Computed values

ZnCa2NAs (space group P21/m) | PET-OMAD-S+D3(BJ) (machine-learned potential) (remark: without LO-TO splitting) | top optical phonon: 642 cm⁻¹
Pt2FeV (space group Pmmn) | SevenNet-l3i5 (machine-learned potential) (remark: without LO-TO splitting) | top optical phonon: 217 cm⁻¹
CrTi2CN2 (space group Immm) | PBEsol (remark: without LO-TO splitting) | top optical phonon: 684 cm⁻¹
Rh2V (space group Pnma) | PET-OMat-S (machine-learned potential) (remark: without LO-TO splitting) | top optical phonon: 249 cm⁻¹
Sb3Se4 (space group R-3m) | rVV10 (remark: without LO-TO splitting) | top optical phonon: 165 cm⁻¹
RuMoWV (space group F-43m) | SevenNet-l3i5 (machine-learned potential) (remark: without LO-TO splitting) | top optical phonon: 166 cm⁻¹
Cu3NiCo2 (space group P3m1) | EAM (force field) (remark: without LO-TO splitting) | top optical phonon: 293 cm⁻¹
RhIrFeSc (space group F-43m) | r²SCAN (remark: without LO-TO splitting) | top optical phonon: 278 cm⁻¹